Simulation summary

Task: estimate the rVV10 result for a two-dimensional (2D) nanosheet of MoTe4Br (P-1) (1 ML).
Answer: cleavage energy 0.38 J m⁻²

Q: What does PBE+D3 give for GaAlS3 (C2/m) (remark: doubtful: it includes the strain energy of another functional's geometry)?
A: The heat of formation is -0.94 eV atom⁻¹.

Task: estimate the MACE-MPA-0 (machine-learned potential) result for Mg4CoO5 (R-3m).
Answer: bulk modulus B 157 GPa

Task: estimate the GGA-PBEsol result for Be2Pb2AsP3 (R3m).
Answer: volume 21.3 Å3/atom

Task: estimate the LAK result for a titanium substitutional on scandium in ScIn3O6 (R3) (1 out of 4) (remark: doubtful: it includes the strain energy of another functional's geometry).
Answer: substitution energy 2.05 eV

Task: estimate the rVV10 result for TiMo3S8 (P-6m2).
Answer: a-axis lattice constant 3.251 Å and lattice parameter c 24.61 Å

Task: estimate the MACE-MPA-0 (machine-learned potential) result for the HfTaNbC3 (110) surface (I4mm) (film 9.1 angstroms in thickness).
Answer: γ_surf 1.84 J m⁻²

Q: What does PBE+D3(BJ) give for a two-dimensional (2D) nanosheet of bismuth telluride (R-3m) (1 ML)?
A: The ionization potential is 5.37 eV.
Measurements on Bi2Te3 (R-3m) find an ionisation energy of 5.3 eV (photoemission threshold).